Compound & Symmetry & Case & Functional & Result \\
\hline
Mo8Rh4Al3Ni & I4/mmm & - & HSE06 & theoretical VBM–CBM gap 0.0 eV \\
tetragonal Cu$_{3}$Rh(1 0 0) surface & I4/mmm & film thickness 7.3 Å & LDA & work function φ 5.1 eV \\
monoclinic Zn$_{2}$SnRb$_{2}$Te$_{4}$(0 1 0) surface & C2/m & film thickness 4.4 Å & HISS+SOC & theoretical VBM–CBM gap 2.1 eV \\
monoclinic Al$_{3}$Ga$_{4}$Ag(0 1 0) surface & C2/m & film thickness 4.3 Å & HSE06 & work function φ 4.4 eV \\